Within r²SCAN-D4//ωB97X-D3(BJ), the gas-phase oxidative addition IrCp + HCl → IrHCpCl (remark: the same calculation in ωB97M-V missed its lab check on transition metals' reaction enthalpies; strong spin-orbit coupling is left out) is found to have a molar reaction enthalpy Δ_rH at T = 298 K of -351.5 kJ/mol. One He atom in Hf2Si2O5N2 glass (at one cell's bottleneck, in a ring of 2 Hf, 2 Si, 2 N and 2 O atoms, centred 1.84 Å from the nearest atom of the undisturbed glass, closest contact He to O 2.06 Å) was studied in rev-vdW-DF2 on r²SCAN+rVV10 geometries (remark: not checked against measurements; a learned potential made the glass), where its percolation barrier for permeation through the glass, measured from the free gas equals 1.67 eV. A Ni atom occupying an Y lattice site in cubic Y2O3 (Ia-3) (Y site, CN = 6 (O), d_avg = 2.28 Å, M = 2 μB (q = -1), 1 μB (q = -2), metastable at q = -1) was studied in DD-r²SCAN (remark: one vibration describes it poorly; a real capture probably passes through an excited state; the host also self-traps holes; from an extrapolated curve; such barriers missed their lab check, and real ones can be far lower), where its Marcus barrier for hole capture in charge state -2 equals 1.91 eV. The Ga-O pair (Ga on Si's site and O off-centre on a vacant Ni site) in NiSi (Pnma) (MnP type structure, 96-site supercell, 1.96 Å apart, on lattice sites 2.36 Å apart, sharing no host neighbours, O beside 2 Si) was studied in r2SCAN (remark: not checked against measurements; may include binding to the vacancy beside O), where its pair binding energy (positive when binding is favorable) equals -0.187 eV. Within TASK, C-on-O substitutional defect near the amorphous SiO2/amorphous InGaZnO4 heterointerface (2.5 angstroms inside the InGaZnO4 (amorphous) from interface 2) (remark: one site in one model; one charge is only metastable; the glass itself may hold the carrier; includes a wider rearrangement of the stack; its depth differs with its charge; the same calculation in HSE06 missed its lab check) is found to have a (+2/+1) charge transition level above the a-InGaZnO4 VBM of 3.46 eV. The reaction Sn-O-H* + GaMe3 → Sn-O-GaMe2* + CH4 (next cycle's ligand exchange; following O-H* + SnCl4 → O-SnCl3* + HCl and then O-SnCl3* + H2O → O-SnCl2(OH)* + HCl and then O-SnCl2(OH)* + H2O → O-SnCl(OH)2* + HCl and then O-SnCl(OH)2* + H2O → O-Sn(OH)3* + HCl; the grafted Sn is bonded to one O and one OH of the surface) on α-cristobalite SiO2(101) with a single-silanol surface concentration of 4.9 × 10¹⁴ cm⁻² (simulation box cross-sectional area: 1.63 nm2) was studied in RPBE//r²SCAN+rVV10 (remark: r2SCAN+rVV10 missed its lab check on barriers; the starting surface has a lower form), where its reaction barrier with respect to the adsorbed initial state equals 0.46 eV, its E(TS) − E(separated reactants) equals 0.57 eV, its reverse activation barrier E_a,r with respect to the adsorbed products equals 1.40 eV and its effective barrier with desorption included (largest climb from any state to a later one along the reaction path) equals 0.57 eV. An O atom (bonded to 2 In and 1 Ga; 3.97 Å from the defect) at an O vacancy holding one H (charge -1; as H on metal; the missing O was bonded to 1 In and 2 Ga; nearest metals In at 1.9 Å, Ga at 2.0 Å, Ga at 2.8 Å, Ga at 3.5 Å and Ga at 3.6 Å) in amorphous In-Ga-O with In:Ga = 1:5 was studied in HSE06 on r²SCAN geometries (remark: such values missed their lab check; a learned potential made the glass; it may ionize in a larger cell; metals trap two of the electrons, and in HSE06 such forms are almost never as stable as charge +1), where its C_Q(¹⁷O) equals 5.82 MHz. Within PBEsol on r²SCAN geometries, one impact of a neutral 50 eV Ar atom on bare Ge(100), with buckled dimers (p(2×2)) (incident along the normal, on a line that passes 0.78 Å from Ge 3.0 Å below the top and 1.28 Å from Ge 4.4 Å below the top, slab at 0 K, at the moment of the greatest force on the projectile) (remark: not checked against measurements; one trajectory, not a mean) is found to have a potential energy V (zero for the slab at rest with the projectile far away) of 22.77 eV. Within DD-PBE0 on HSE06 geometries, a Cr atom occupying an Al lattice site in AlN (charge 0, spin 3/2, about Cs symmetry, nucleus: Al with 4 N at 1.89 to 1.90 Å, 3.11 Å from the atom with the most spin, mean of 2 alike) (remark: the isotropic part lacks core polarization) is found to have a ²⁷Al isotropic hyperfine coupling constant of 6.10 MHz and an axial part b of the aluminum-27 hyperfine interaction (A∥ = A_iso + 2b) of 0.77 MHz. the reaction of HF with SiF3(AsH2) in water to give SiF4 and AsH3 (1 mol dm⁻³ in pure water, undissociated forms, no explicit solvent) was studied in ωB97M-V/C-PCM//B3LYP-D4 (remark: checked against only a few measurements), where its Δ_rG(25 °C) equals -100.5 kJ/mol. Within harmonic transition-state theory on r²SCAN+rVV10//rev-vdW-DF2, the reaction O3* → O2* + O* on Ru(10-15) precovered with 0.6 cymene per nm² (1.69 nm² cell, cymene: p-cymene) (remark: the same calculation in rev-vdW-DF2 missed its lab check on clean surfaces' barriers; an adsorbed state may be short-lived; it may split as it lands; the search may have missed a lower arrangement of the layer; no saddle, as the path falls straight to the products; may be too fast, as any rise to the separated fragments isn't counted; a reactant or product has no intact minimum) is found to have a common logarithm of the rate constant of the back reaction in s⁻¹ per site, at 300 °C and unit coverages of -20.5. Within HSE06, V_Si near the interface of HfO2-capped SiO2 on Si(110) (0.6 Å into the Si from interface 4, the lower (110) face of Si against SiO2, at a site bonded to 1 O + 3 Si) (remark: one site in one model) is found to have a total spin magnetisation in charge state -1 of 1 Bohr magnetons, a smallest O-Si spacing across the vacancy for defect charge -1 of 1.70 angstrom and a maximum Hirshfeld spin moment on a single atom (Si), charge state -1 of 0.46 Bohr magnetons.